Task: estimate the transition-state theory on rev-vdW-DF2//r2SCAN+rVV10 result for MoCl5 adsorbed on a full inhibitor layer of butylphosphonic acid (bound by BuPO3H2 → PC4H10O3* + ½ H2; 5.4 per nm²), less one molecule per cell, on bare W(110) surface (1.48 nm² surface unit cell, gas-phase pressure of 10 Pa) (remark: not checked against measurements; the adsorbed precursor is ionized, so this holds only at about one per cell; the reference layer relaxed to a lower form; with estimated vibrations).
Answer: log10 of the equilibrium fractional coverage of the molecular (non-dissociated) precursor state at 400 °C, ignoring its reactions 0.0

Task: estimate the harmonic transition-state theory on r2SCAN+rVV10//rev-vdW-DF2 result for CH3C(CH3)N(ads) → CH3C(CH2)N(ads) + H(ads) on ε-TaN(10-11) (N termination) (remark: the same calculation in rev-vdW-DF2 missed its lab check on barriers).
Answer: 200 °C forward rate constant, log10(k/s⁻¹) 7.0, 300 °C forward rate constant, log10(k/s⁻¹) 8.0, 400 °C forward rate constant, log10(k/s⁻¹) 8.7 and lg(k_rev/s⁻¹) at 300 °C, site-normalised, unit coverages -3.8

Q: What does transition-state theory on r2SCAN+rVV10 give for the etch step (*Si)2(*SiCl)SiCl + HCl(g) → (*Si)2SiCl2 + *SiHCl (HCl breaking the Si-Si dimer bond) on Si(100)-(2×1), with one Cl on each dimer atom (1.18 nm² cell) (remark: this method missed its lab check on barriers; a lower path may exist)?
A: The log10 of the rate in s⁻¹ at which a free site reacts over the barrier with the gas at 1 Torr, 25 °C is -22.7, the log10 of the rate in s⁻¹ at which a free site reacts over the barrier with the gas at 1 Torr, 250 °C is -11.9, the log10 of the rate in s⁻¹ at which a free site reacts over the barrier with the gas at 1 Torr, 600 °C is -6.0, the log10 of the rate coefficient in s⁻¹ for crossing the activation barrier from the adsorbed state, 25 °C is -16.6 and the log10 of the rate coefficient in s⁻¹ for crossing the activation barrier from the adsorbed state, 250 °C is -5.0.

Q: What does ωB97M-V/SMD//B3LYP-D4 give for the aqueous reaction in which H2O2 oxidizes the germanium cluster model GeH(GeH3)2-H at its Ge–H bond (no further explicit waters, etchant at 1 mol/L, one-step oxidation) (remark: this method missed its lab check; a closed shell was kept, though an open one is lower; B3LYP-D4 and ωB97M-V disagree, so the saddle may be misplaced; probably too high, as this functional overestimates saddles with a long O-O bond; ωB97M-V's barriers for Ge and SiGe are far above those from measured etch rates)?
A: The gas-phase electronic term ΔE‡_gas of the Gibbs energy of activation at 25 °C is 146.1 kJ/mol, the implicit solvation contribution to the free energy barrier at 25 °C is -8.7 kJ/mol, the zero-point correction to the Gibbs free energy barrier at 25 °C is -9.1 kJ/mol, the thermal enthalpy component of the free energy barrier at 25 °C is 4.1 kJ/mol and the −TΔ‡S (25 °C) is 30.2 kJ/mol.

Q: What does LAK on r2SCAN geometries give for an H atom (of a hydroxyl; nearest O at 0.975 and 2.47 Å; its O has Ga at 1.91 Å (which has 4 O), Ga at 2.02 Å (4 O)) at an O vacancy holding two H (charge +2; as one H on metal and a hydroxyl; the missing O was bonded to 3 Ga; nearest metals Ga at 1.6 Å, Ga at 2.0 Å, Ga at 2.7 Å, Ga at 3.4 Å and Ga at 3.4 Å) in non-crystalline Ga-Zn oxide of metal composition Ga:Zn = 2:1 (remark: such values missed their lab check, which had only other elements; a learned potential made the glass; includes a lasting rearrangement of the glass)?
A: The nuclear quadrupole coupling constant C_Q of ²H is 0.272 MHz and the EFG asymmetry parameter η is 0.04.

Q: What does scalar-relativistic MP2 give for a two-atom system of uncharged Tc and Au in free space (lowest electronic state found, head-on collision, vs. center-of-mass energy) (remark: not checked against measurements)?
A: The turning-point distance for a collision energy of 1 eV is 1.984 Å, the turning-point distance for a collision energy of 3 eV is 1.890 Å, the turning-point distance for a collision energy of 10 eV is 1.703 Å, the turning-point distance for a collision energy of 30 eV is 1.472 Å and the turning-point distance for a collision energy of 100 eV is 1.205 Å.

Q: What does r2SCAN give for cubic ruthenium aluminide (RuAl) (space group #221) (sheared along [-1-11] on (112), cell otherwise free to relax)?
A: The volume strain ε_V under 21% applied shear strain is 1.6 %.

Q: What does LAK with a full core hole on r2SCAN geometries give for an O atom (neighbours Ga at 1.85 Å (which has 4 O), In at 2.12 Å (5 O), In at 2.15 Å (5 O); 3.6 Å from the defect) at an O vacancy (charge 0; the missing O was bonded to 3 In and 1 Ga; nearest metals Ga at 1.4 Å, In at 1.9 Å, In at 2.2 Å, In at 2.6 Å and Ga at 3.4 Å) in InGaZnO4 in the amorphous phase (1 eV broadening applied, energy calibrant: measured ZnO peak) (remark: such values missed their lab check; a learned potential made the glass)?
A: The E_onset (O K-edge, σ = 0.25 Mb) is 531.88 eV, the centre of gravity of the oxygen K-edge X-ray absorption spectrum over 528–548 eV is 538.49 eV, the O K-edge XANES peak energy (peak 1 of 2) is 533.3 eV and the hν at the 2nd of 2 O K-edge absorption maxima is 539.1 eV.

Q: What does r2SCAN+rVV10 give for the reaction Hf(SCH3)* + Cl* + CH3SH(g) → Hf(SCH3)2* + HCl(g) at a top Hf atom (originally bonded to 4 O and 3 Cl) on chlorinated monoclinic HfO2(-111) surface at a Cl coverage of 9.2 nm⁻² (1.31 nm^2 surface supercell) (remark: not checked against measurements; includes the strain of a crowded layer; may include a rearrangement of the surface)?
A: The ligand uptake energy (negative = exothermic) is 0.29 eV.

Task: estimate the r2SCAN+rVV10 result for Al substitutional at the In site of freestanding single-layer InSe (remark: the carrier is lower when delocalised; such values missed their lab check).
Answer: charge-state transition level (+2/+1) referenced to the VBM -0.91 eV, charge-state transition level (+2/+1) under the CBM 2.99 eV and ε(+2/+1) − E_vac -7.18 eV

Q: What does r2SCAN+rVV10//rev-vdW-DF2 give for the reaction BC* → B* + C* on Al-terminated θ-CuAl2(001) (remark: the same calculation in rev-vdW-DF2 missed its lab check; the saddle has no imaginary mode on a rigid slab; the barrier may be too low, as DFT didn't follow the whole path)?
A: The activation energy from the adsorbed reactant is 1.88 eV.

Q: What does r2SCAN+rVV10 give for one H2O molecule in hydrogen-free silicon oxycarbide glass with 9 atomic percent carbon (simulated as Si42C10O64) (single-cell bottleneck in a ring containing 7 silicon and 7 oxygen atoms, center-to-nearest-atom distance 2.28 Å in the pristine glass, closest approach 1.88 Å between H and O, evaluated at the transition state) (remark: the glass is a bond-switching model; for the intact gas, which may also react with the glass)?
A: The 7th largest harmonic wavenumber of the guest species with the host immobilized is 320 cm⁻¹ and the 8th largest harmonic wavenumber of the guest species with the host immobilized is 240 cm⁻¹.

Q: What does RPBE on r2SCAN+rVV10 geometries give for a shorted capacitor of wurtzite Ga0.67Sc0.33N (0001) between Nb-ended NbN(111) electrodes (8 cation planes thick, ordered alloy with zigzag chains of the rarer cation, rock-salt NbN strained to fit the film, abrupt single-domain model) (remark: the same calculation in HSE06 missed its lab check; the electrode is strained by up to 6.2%)?
A: The Φ_n (P pointing away from the interface) is 1.08 eV, the E_C − E_F at the interface that the polarisation points towards is 0.91 eV, the Schottky barrier for holes Φ_Bp (P away from the contact) is 2.12 eV and the p-type SBH (polarization into the interface) is 2.28 eV.

Task: estimate the LDA result for polar orthorhombic ZrO2 (space group Pca2_1) with 6.25% of the cations replaced by Gd and 3.12% of the anions replaced by F (0 GPa, Zr30Gd2O62F2 quasirandom supercell, single configuration) (remark: not checked against measurements).
Answer: average ion-clamped dielectric constant ε_∞ 5.36

Task: estimate the r2SCAN+rVV10 result for a rearranged form of amorphous SiO2 with OH, after adsorbing 5.5 HF per nm² (1.45 nm² cell) (remark: a rebuilt layer, which a real surface needn't reach; one patch of a glass that a learned potential made).
Answer: valence band edge of the top half of the slab, referenced to the vacuum level -8.52 eV and LUMO energy of the top half of the slab with respect to the vacuum level -2.09 eV

Q: What does detailed balance with unit sticking on r2SCAN+rVV10//rev-vdW-DF2 give for Ru(CH2CHCHCH2)(CO)3 adsorbed on Ru(0001) (remark: the same calculation in rev-vdW-DF2 missed its lab check on binding energies)?
A: The base-10 logarithm of the desorption rate constant in s⁻¹ at 200 °C is -33.1, the base-10 logarithm of the desorption rate constant in s⁻¹ at 300 °C is -23.9 and the base-10 logarithm of the desorption rate constant in s⁻¹ at 400 °C is -17.5.